With r²SCAN, we obtain for Cr$_{5}$Ge$_{3}$C (P6$_{3}$/mcm) (remark: doubtful: it includes the strain energy of another functional's geometry) an E$_{f}$ of 0.08 eV/atom.
Calculations on a neutral N vacancy (site 4 of 4) in Sc$_{5}$Ga$_{2}$N$_{7}$ (C2/m) (42-atom supercell, elemental reference states) with GGA-PBEsol yield a formation energy of 2.71 eV.
With HSEsol, we obtain for Hf2Sn3S9Se (Cm) a computed minimum direct energy gap of 1.855 eV.
With GGA-PBEsol, we obtain for a neutral Sc-on-In antisite defect (site 1 of 2) in ScIn$_{2}$AlN$_{4}$ (P3m1) (32 atoms/cell) a computed max. energy gap near E$_{F}$ of 1.214 eV and a computed occupied-unoccupied gap of 1.214 eV.
With HSE, we obtain for a (010)-oriented surface of Hf$_{3}$Pt$_{2}$PdZnIn$_{2}$ (Amm2) (6.4 Å thick) an electronic DOS in a window of about ±0.2 eV centered on the Fermi energy of 0.848 states/eV per atom.
With r²SCAN, we obtain for a neutral Sb interstitial in Ga$_{6}$PAs$_{2}$Sb$_{3}$ (Cm) (36 atoms/cell) a greatest distance moved by any host atom of 0.930 Å.
With HSE, we obtain for a (010)-oriented surface of Cd$_{2}$SeTe (Cm) (4.5 Å thick) an average nearest-neighbor distance of 2.628 Å, a height difference between the highest and lowest nuclei in the film of 3.249 Å and a minimum distance between any two atoms of 2.577 Å.
Calculations on a neutral Ni vacancy (next to 8 Al, 2 Co and 4 Ni) in IrCo$_{2}$Ni$_{2}$Al$_{5}$ (P4mm) (40 atoms/cell) with PBEsol+DMFT yield a largest persistent d-electron local moment in the paramagnet of 0.332 μ_B and a largest instantaneous d-shell magnetic moment of 1.345 μ_B.
Calculations on a neutral In vacancy (site 2 of 3) in In$_{3}$Al$_{2}$N$_{3}$As$_{2}$ (Cm) (30 atoms/cell) with GGA-PBEsol yield an electronic DOS in a window of about ±0.4 eV centered on the Fermi energy of 0.274 states/eV per atom.
Calculations on Au substituting for Rh (site 1 of 3) in Sr2Rh4AgSb3 (P-4m2) (1 in 16) with HSE (remark: doubtful: it includes the strain energy of another functional's geometry) yield a ΔE$_{sub}$ of 1.36 eV.
Calculations on a neutral Cl-on-Se antisite defect in C$_{3}$Se$_{2}$Cl$_{4}$ (P2$_{1}$/m) (36 atoms/cell) with DD-RSH-CAM (remark: doubtful) yield a computed max. energy gap near E$_{F}$ of 1.958 eV.
With r²SCAN, we obtain for MgScAu$_{2}$Si$_{2}$ (P$\bar{6}$m2) an a-axis length of 4.189 Å and a length of lattice vector c of 6.901 Å.
With MACE-MPA-0 (machine-learned potential), we obtain for CaMgB$_{8}$ (Pmn2$_{1}$) a S-wave velocity of the polycrystalline material of 5.951 km s⁻¹ and an elastic Debye temperature θ$_{D}$ of 934.2 K.
With r2SCAN+SOC, we obtain for the (110) surface of Ba3Pb5 (Cmcm) (14.0 Å film) an electronic DOS in a window of about ±0.2 eV centered on the Fermi energy of 0.491 states/eV per atom.
Calculations on a (10-10)-oriented surface of caesium magnesium bromide (CsMgBr3) (P6_3/mmc) (13.1 Å film) with HISS yield a VBM depth below vacuum of 7.02 eV.
Calculations on the (010) surface of SnSeTe (Pnma) (8.1 Å film) with HSEsol (remark: doubtful: it includes the strain energy of another functional's geometry) yield a specific surface energy of 0.23 J m⁻².